First-principles data

B11 TiAu (P4/nmm, no. 129), Zr(Au) defect, 1 in 16 by r²SCAN+SOC -> mean density of states in a window of roughly ±0.4 eV centred on EF 0.666 states/eV per atom
In2Ga6Se7S (Cm, no. 8), nanosheet, 2 layers by r²SCAN+D4 -> cleaving energy 0.24 J m-2
V2Al3 (C2/m) by HSE -> bulk elastic modulus 141 GPa
BaPtGa2 (R-3m, no. 166), Sr(Ba) defect, 1 in 8 by PET-OMat-S (machine-learned potential) -> substitution energy E_sub -0.01 eV
In5NP4 (Cm, no. 8), neutral Vac(In) defect (site 2 of 5), 30-atom cell by LAK (remark: doubtful: the moment doesn't fit the electron count, so bands are partly filled on this k-mesh) -> calculated E_LUMO − E_HOMO 0.000 eV
PdNiIn2Bi (P3m1, no. 156) by r²SCAN+rVV10 (remark: doubtful: it includes the strain energy of another functional's geometry) -> heat of formation -0.18 eV per atom
MoFeRhNi (I-4m2, no. 119) by PET-OMat-S (machine-learned potential) -> c44 128.4 GPa, Poisson's ratio (Hill) 0.297, polycrystalline P-wave velocity 5.788 km/s, polycrystalline shear wave velocity 3.110 km/s, Debye temperature (elastic) 439.6 K
W2Mo2STe7 (P3m1), neutral Te vacancy (site 3 of 7), 36-atom cell, from the pure elements by PET-OMat-S (machine-learned potential) (remark: doubtful: it includes the strain energy of another functional's geometry) -> E_f 2.59 eV
Sn4PtS8Se2 (P3m1, no. 156), Sb(Sn) defect (site 2 of 4), 25% Sb by rVV10 -> calculated E_LUMO − E_HOMO 0.000 eV
SrMgAgSn2 (I-4m2, no. 119), (100) facet, 11.5 Å film by HSE -> calculated band gap Eg 0.00 eV
UFe5Si3 (P4/mmm, no. 123), In(Si) defect (8-fold site), 1 in 12 by GGA-PBEsol (remark: doubtful) -> mean density of states in a window of roughly ±0.4 eV centred on EF 1.059 states/eV per atom, spin polarisation of the electronic states near the Fermi level -31.74 %, cell spin magnetic moment 12.74 Bohr magnetons, largest atomic spin magnetic moment 2.364 Bohr magnetons
ordered W0.2Mo0.8Se2 (Cm, no. 8), nanosheet, 2 layers by PET-OMat-S+D3(BJ) (machine-learned potential) -> cleaving energy 0.56 J m-2